Calculated properties

When Ti3Ta2Nb7 (Immm, orthorhombic) is calculated with r²SCAN, the volume per atom is 18 Å3/atom.
We ran r²SCAN on Heusler Ru2CrSn and found that its wavelength of the dip in reflectivity is 400 nm and its reflectivity at the dip is 54 %.
When ScGaO3 (P63cm) is calculated with r²SCAN, the in-plane electron effective mass m*_ab is 0.43 m_0 and the electron effective mass along the c axis is 0.51 m_0.
We ran r2SCAN+rVV10 on CuNb4C2S4 (P3m1, trigonal) and found that its Cu 3d contribution to N(E_F) in states per eV per Cu atom is 0.11, its Nb 4d contribution to N(E_F) in states per eV per Nb atom is 0.47, its C 2p contribution to N(E_F) in states per eV per C atom is 0.094 and its S 3p contribution to N(E_F) in states per eV per S atom is 0.20.
We ran r2SCAN+rVV10 on KNa3Br4 (Cmmm, orthorhombic) and found that its average K Bader charge is 0.82 e, its average Na Bader charge is 0.88 e and its average Br Bader charge is -0.86 e.
When C20H18I2N2O6Pd (P-1, triclinic) is calculated with r2SCAN+rVV10, the formation energy from the elements is -0.2 eV per atom.
We ran r²SCAN on SmCo2Al8 (Pbam, orthorhombic) and found that its plasma energy is 2.37 eV, its RMS Fermi velocity is 3.03 ×10⁵ m/s, its resistivity–mean free path product (ρλ) is 30.2 ×10⁻¹⁶ Ω m², its lowest plasma frequency ω_p is 1.47 eV, its plasma frequency along the direction where it is highest is 3.25 eV and its figure of merit ρλ along the optimal transport axis is 18.7 ×10⁻¹⁶ Ω m².
When CaIrIn5 (P4/mmm, tetragonal) is calculated with r²SCAN, the Ca 3d contribution to N(E_F) in states per eV per Ca atom is 0.33, the Ir 5d contribution to N(E_F) in states per eV per Ir atom is 0.38, the In 5s contribution to N(E_F) in states per eV per In atom is 0.043 and the In 5p contribution to N(E_F) in states per eV per In atom is 0.25.
When La3RuAl3Si2 (P-62m, hexagonal) is calculated with r²SCAN, the plasma energy is 2.74 eV, the RMS Fermi velocity is 3.56 ×10⁵ m/s, the resistivity–mean free path product (ρλ) is 24.6 ×10⁻¹⁶ Ω m², the lowest plasma frequency ω_p is 2.52 eV, the plasma frequency along the direction where it is highest is 3.13 eV and the figure of merit ρλ along the optimal transport axis is 17.0 ×10⁻¹⁶ Ω m².
When Nb3OBr7 (P3m1, trigonal) is calculated with r2SCAN+rVV10, the energy spacing of the two uppermost valence bands is 0.00 eV.
When CeHf2MoO8 (Cmmm) is calculated with r2SCAN+U, the average Ce Bader charge is 2.43 e, the average Hf Bader charge is 2.73 e, the average Mo Bader charge is 2.42 e and the average O Bader charge is -1.29 e.
When Mg3Rh3Si8 (F-43m) is calculated with r²SCAN, the optical reflectivity R at 450 nm is 47 %, the optical reflectivity R at 550 nm is 44 %, the optical reflectivity R at 633 nm is 53 % and the optical reflectivity R at 650 nm is 54 %.
We ran r²SCAN on Fe2Al (I4_1/amd, tetragonal) and found that its average Fe Bader charge is -0.60 e and its average Al Bader charge is 1.20 e.
We ran r²SCAN on Rb2Pt3ZrS6 (Fmmm, orthorhombic) and found that its average Rb Bader charge is 0.86 e, its average Pt Bader charge is 0.16 e, its average Zr Bader charge is 2.13 e and its average S Bader charge is -0.72 e.
We ran r²SCAN on Ni9IrGe2 (P4/mmm) and found that its unscreened Drude plasma frequency ħω_p is 3.54 eV, its lowest unscreened intraband plasma energy over electric-field directions is 3.00 eV, its energy of the lowest-lying plasmon is 17.91 eV, its quasi-static Q_LSPR (−ε_1/ε_2) at 633 nm is 0.52, its solar energy absorption of an opaque layer is 32 % and its daylight transmission at 10 nm thickness is 19 %.
When Na16Ba6N (Im-3m, cubic) is calculated with r²SCAN, the elastic tensor component C11 is 14.0 GPa, the elastic tensor component C12 is 6.9 GPa and the elastic tensor component C44 is 6.0 GPa.